LDA run on MgGePb2N4 [I-4, no. 82] finished: average DOS within approximately ±0.4 eV of the Fermi level = 0.224 states/eV per atom
r2SCAN run on Ta3AlC2 [P63/mmc], O substituting for C, 1 in 16 finished: average DOS within approximately ±0.4 eV of the Fermi level = 0.220 states/eV per atom